An O atom (neighbours Ga at 1.85 Å (which has 4 O), Zn at 1.92 Å (4 O), In at 2.09 Å (4 O); 2.61 Å from the defect) at an O vacancy (charge +1; the missing O was bonded to 2 In and 2 Zn; nearest metals Zn at 1.9 Å, In at 2.2 Å, In at 2.3 Å, Zn at 2.5 Å and Zn at 3.2 Å) in InGaZnO4 quenched into the amorphous state at 270 K ps⁻¹ was studied in LAK on r2SCAN geometries (remark: not checked against measurements; a learned potential made the glass; this form is never the stable one in HSE06), where its Fermi contact coupling A_iso of ¹⁷O equals -86.0 MHz, its smallest-magnitude principal value of the ¹⁷O hyperfine tensor equals -78.0 MHz, its intermediate-magnitude principal component of the oxygen-17 hyperfine interaction equals -79.0 MHz and its principal value of A(¹⁷O) with the largest magnitude equals -100 MHz.